DFT results

amorphous SiO2 with 4.1 OH per 100 Å² of surface, reaction O-H* + Ru(C6H6)(chd) → O-Ru(C6H6)(chd·H)* (Ru(C6H6)(chd) = (benzene)(1,3-cyclohexadiene)ruthenium) at a full inhibitor layer of (dimethylamino)trimethylsilane (bound by SiMe3(NMe2) + H* → SiC3H9* + C2H7N; 2.8 per nm²), slab cell with a surface area of 1.45 nm² by rev-vdW-DF2//r2SCAN+rVV10 (remark: not checked against measurements; a spectator ligand has slipped on or left its metal; one patch of a glass that a learned potential made; the slab has a lower form) → apparent activation energy relative to the separated reactants 3.06 eV, surface reaction barrier starting from the adsorbed state 3.61 eV, ΔE_TS = E_TS(with inhibitor) − E_TS(without inhibitor), best site on each surface 3.29 eV, reaction energy to the adsorbed products, relative to the separated reactants 2.61 eV
clean (110) surface of tungsten, reaction HfCp(NMe2)3 → C11H22HfN3* + H* (by C-H scission; HfCp(NMe2)3 = (cyclopentadienyl)tris(dimethylamido)hafnium) at a full inhibitor layer of butanal (bound by butanal → C4H7O* + ½ H2; 4.0 per nm²), less one molecule per cell,, slab cell with a surface area of 1.48 nm² by rev-vdW-DF2//r2SCAN+rVV10 (remark: not checked against measurements) → apparent activation energy relative to the separated reactants -0.24 eV, surface reaction barrier starting from the adsorbed state 0.57 eV, ΔE_TS = E_TS(with inhibitor) − E_TS(without inhibitor), best site on each surface 2.42 eV